Na2TaNbO6 (P4/m); DFT-PBEsol (remark: doubtful: the cell and its end members may not have kept one structure); energy of mixing ΔE_mix (reference states: NaNbO3 and NaTaO3, both in space group P4/mbm) 0.312 meV/atom